Calculated properties

Crystal  Space group  System  Functional  Result
Ti3Mn3Ge2Si  P-62m  -  r²SCAN  density 5.99 g/cm³; energy above competing phases -16 meV/atom; cohesive energy 4.64 eV/atom; states at Fermi level 0.42 per eV per atom
NbMnGe  P-62m  -  r²SCAN  bulk modulus 153 GPa
NbAsS5  C2/m  -  r2SCAN+rVV10  formation energy -0.59 eV/atom
TiP3N6  Pnnm  -  r2SCAN+rVV10  net magnetic moment 0.00 μB/atom
AgGa2As  P3  -  r2SCAN+rVV10  formation energy -0.17 eV/atom
SrWBS5  P-1  -  r²SCAN  formation energy -1.09 eV/atom
lutetium tellurate (Lu2TeO6)  C2/c  ISPIN = 1  r²SCAN  theoretical least direct gap 1.52 eV
CaFe4V2O12  R3m  -  r2SCAN+U  volume 12.4 Å³/atom